r2SCAN ΔSCF gives the point defect Y_{Zr} in monoclinic zirconia in P2₁/c (charge -1, atom: Zr with 7 O at 2.00 to 2.28 Å, 4.0 Å from the defect) (remark: such values missed their lab check, which had only other elements) a binding-energy shift of the Zr 3d photoemission peak from its position in the defect-free material of -0.27 eV, an initial-state contribution to the Zr 3d core-level shift relative to the perfect crystal of -0.28 eV and a screening contribution to the Zr 3d binding-energy shift with respect to the pristine crystal of 0.01 eV.